Calculated properties

Formula  System  Method  Remark  Result
breaking by OH⁻ in the presence of N(CH₃)₄⁺, in water, of the Si-Si bond of a corner SiH-Si on a ten-atom silicon cage capped with H (a (111)-face cluster model of silicon)  explicit solvation by 3 extra waters, 1 molar etchant in preassociated form, associative channel  r2SCAN-D4/SMD//B3LYP-D4  this method missed its lab check; no saddle was found, so a constrained structure stands in for it  Gibbs energy of the second transition state relative to the separated reactants (Si-Si breaks, 25 °C) 41.7 kJ/mol
monoclinic ZrO₂(-111), starting from the bare surface, with 2 F put in place of O at 6.8 per nm²  recoil ejection of ZrF from the surface, 14.21 eV outward normal kick, whole ZrF moiety with shared ligands, anchored by 4 Zr-O, 3 Zr-F and 1 F-Zr bonds, Zr 2.95 Å below the highest atom, 1.33 nm² cell, 0 K, 1 trajectory  r2SCAN molecular dynamics  may be off, as the trajectory didn't conserve energy well  gain in potential energy (at 10.39 fs) 1.66 eV; gain in potential energy (at 22.52 fs) 3.65 eV; gain in potential energy (at 36.25 fs) 5.06 eV; gain in potential energy (at 50.49 fs) 6.42 eV; gain in potential energy (at 67.66 fs) 7.45 eV; gain in potential energy (at 86.18 fs) 7.45 eV